Compound & Space group & Theory & K$_{0}$ [GPa] \\
\hline
TiW3Mn4 & Im-3m & r2SCAN & 286 \\
Ag$_{2}$PbCdO$_{4}$ & C2/m & r2SCAN & 101 \\
Y$_{5}$Pb$_{3}$ & P6$_{3}$/mcm & r2SCAN+rVV10 & 65 \\
FeCoAs2 & P21/m & r2SCAN & 130 \\
CdIn2SnAs4 & I-4 & r2SCAN+rVV10 & 59 \\
suolunite (Ca$_{2}$Si$_{2}$O$_{5}$(OH)$_{2}$·H$_{2}$O) & - & r2SCAN & 65 \\
MgNbFe$_{2}$P$_{2}$ & P4/nmm & r2SCAN & 134 \\
LaCe$_{2}$YO$_{6}$ & P3m1 & r2SCAN & 129 \\
YFeGeSi & Cmcm & r2SCAN & 108 \\
CdMn$_{2}$S$_{3}$ & Cc & r2SCAN & 60 \\
V$_{11}$Mn$_{8}$Al$_{5}$ & Cmmm & r2SCAN & 105 \\
Ca$_{3}$Cr$_{2}$O$_{7}$ & Cmc2$_{1}$ & r2SCAN+U & 164 \\
SrRh$_{5}$As$_{2}$ & Immm & r2SCAN & 154 \\
Ca$_{3}$Cu$_{4}$O$_{7}$ & Cmmm & r2SCAN+U & 130 \\
GaSnSb & P6$_{3}$mc & r2SCAN+rVV10 & 50 \\
BeB$_{9}$O$_{13}$(OH)$_{3}$ & P1 & r2SCAN & 153 \\
Zn$_{2}$Fe$_{2}$Tc$_{2}$O$_{9}$ & P-3c1 & r2SCAN & 206 \\
VAl3C3 & P63/mmc & r2SCAN & 183 \\
CuGaVO$_{5}$ & Pnma & r2SCAN+U & 123 \\
SbO(BF$_{4}$) & P2$_{1}$ & r2SCAN+rVV10 & 11 \\
La$_{2}$FeVO$_{6}$ & P2$_{1}$/c & r2SCAN+U & 177 \\
V$_{2}$Mn$_{3}$Ga & P-3m1 & r2SCAN & 89 \\
Mn2Au3 & I4/mmm & r2SCAN & 127 \\
KV$_{4}$O$_{10}$ & Pma2 & r2SCAN+U & 34 \\